Simulation summary

| compound | space group | system | functional | remark | result |
|---|---|---|---|---|---|
| MgAl2O4 spinel | Fd-3m | Na on Mg's site | r2SCAN with HSE06 band edges + a polaron self-interaction correction | this method missed its lab check on levels | zero phonon line (electron capture at charge 0) 5.18 eV; relaxation energy (electron capture at charge 0) 1.31 eV; mean phonon energy (electron capture at charge 0) 82 meV; lower bound on the Huang Rhys factor (electron capture at charge 0) 16.0; classical barrier to nonradiative capture (electron capture at charge 0) 2.87 eV; emission width at 300 K (electron capture at charge 0) 0.80 eV |
| gaseous ScHCl2 | - | name: dichlorohydridoscandium | ωB97M-V//ωB97X-D3(BJ) | - | Sc 3d share of the extra electron's orbital in the relaxed anion 60 %; Sc 4s share of the extra electron's orbital in the relaxed anion 23 %; share of the extra electron's orbital in the relaxed anion that lies outside the free atoms' occupied shells 17 %; root-mean-square radius of the extra electron's orbital in the relaxed anion 1.6 Å |
| W (110), bare | - | reaction Ti(NMe2)4 → Ti(NMe2)3* + NMe2* (Ti(NMe2)4 = tetrakis(dimethylamido)titanium), surface cell area 1.13 nm² | r2SCAN+rVV10 | - | Ti-N distance at the transition state (a bond that the reaction breaks) 2.44 Å; lower bound on the transition state's imaginary frequency 118 cm-1 |
| gas-phase reaction Al(CH3CH(CH2)CH3)2(EtCp) → AlH(CH3CH(CH2)CH3)(EtCp) + CH3C(CH2)CH3 | - | - | r2SCAN-D4//PBE0-D3(BJ) | the same calculation in ωB97M-V missed its lab check | reaction enthalpy at 298 K 101.0 kJ/mol |